Simulation summary

| crystal | space group | case | functional | remark | result |
|---|---|---|---|---|---|
| amorphous InGaZnO4 of low density (5.24 g/cm³) | - | In atom (bonded to 6 O; 2.97 Å from the defect) at interstitial H (charge -1; as H on metal; nearest metals Ga at 1.6 Å, Zn at 2.4 Å, Zn at 2.4 Å, Zn at 2.8 Å and In at 3.0 Å) | r²SCAN | not checked against measurements; a learned potential made the glass; usually not the lowest form at this charge; without the cell's charged background, about 0.2 eV higher per unit of positive charge; with the core hole its sign may differ | initial-state In 1s binding-energy shift (relative to its element's mean in the defect-free film) -0.49 eV; initial-state In 1s binding-energy shift (relative to the same atom without the defect) -0.19 eV |
| polar orthorhombic ZrO$_2$ (space group Pca2_1) with 3.12% of the cations replaced by Ca and 3.12% by Mo | - | σ = 0, Zr$_{30}$CaMoO$_{64}$ SQS (one configuration), homogeneous P reversal through Pbcm, O anions traversing the metal planes | LDA | not checked against measurements | switching barrier 127.0 meV per formula unit; energy of the reversed state relative to the start, with the dopants left in place 0.2 meV per formula unit; spontaneous polarization (half the charge switched along c) 66.5 μC/cm² |
| a-HfO$_2$ (6.7 OH/nm²) | - | Cl atom (bonded to Hf, and to Hf of the surface) of intact adsorbed HfCl4, adsorption density 0.84 nm⁻² | r²SCAN ΔSCF on r²SCAN+rVV10 geometries | its lab check passed, but had no case like this; one small patch, and a learned potential made the glass | core-level Cl 2p3/2 binding energy (from the vacuum level of the adsorbate-free surface, calibrated to one measured line) 203.19 eV |
| Al3Zr | I4/mmm | jump of one host Al atom into a neighboring Al vacancy, 2.83 Å jump with fractional vector -0.5, -0.5, 0, from the 4c Al site to an equivalent one, D023 structure | RPBE + a wind-force scattering model | the same calculation in r2SCAN missed its lab check; the calculated sign isn't robust; its sign is often wrong in transition metals | electron-wind coefficient K, the wind's effective charge times the resistivity (negative if pushed along the electron flow) (current along the jump) -11 μΩ cm |
| gaseous Mo(CO)2(NH3)⁺ | - | quartet, cation of: amminedicarbonylmolybdenum | B2GP-PLYP-D3(BJ)//ωB97X-D3(BJ) | a ground state's spin is unsure | electronic energy of the doublet relative to the quartet -0.02 eV |
| reaction Ni(CH2CCH2)* → Ni* + CH2CCH2* on Ni-terminated δ-Ni2Si(100) (axes b < a < c) | - | - | RPBE//rev-vdW-DF2 | this method puts whole depositions too far uphill | reaction energy (each species adsorbed separately) 0.02 eV |
| N on O's site in amorphous In-Ga-Zn oxide (In:Ga:Zn = 2:1:3) | - | at an O site originally bonded to Zn at 1.98 Å, Zn at 2.02 Å, In at 2.07 Å, In at 2.23 Å | HSE06 (relaxed in HSE06) | a learned potential made the glass; not checked against measurements, and a related check on crystals missed; one site in one model | reaction energy of filling the O vacancy (negative if favourable) (from ½N2, charge 0 when empty and -1 when filled, Fermi level at the conduction band minimum) 0.68 eV; reaction energy of filling the O vacancy (negative if favourable) (from ½N2, charge +2 when empty and -1 when filled, Fermi level at the conduction band minimum) -0.57 eV |
| amorphous SiN:H network in which H makes up 20% of the atoms (Si$_{44}$N$_{62}$H$_{26}$ cell) | - | one Kr atom, diffusion bottleneck in one simulation cell, ring of 7 Si + 7 N, center 1.42 Å from the nearest unperturbed host atom, closest contact d(Kr–H) = 2.19 Å | r²SCAN+rVV10 | not checked against measurements; the glass is a bond-switching model; bonds of the glass change | barrier to permeation (highest point of the easiest path through the glass, relative to the free gas) 4.64 eV; barrier to diffusion (highest point of the easiest path through the glass, relative to the lowest site) 4.19 eV; zero-point correction to the barrier to permeation 0.03 eV |